Calculated properties

Crystal	Symmetry	Theory	Result
tetragonal SnSiC$_{2}$	#122	DFT (PBE)	Voigt–Reuss–Hill shear modulus 126.5 GPa; VRH Young's modulus 302.3 GPa; C11 283.2 GPa; C12 103.1 GPa; C13 110.2 GPa
tetragonal VPbO$_{3}$	-	LDA+U	largest local spin magnetic moment μ$_{spin}$ 1.005 μ_B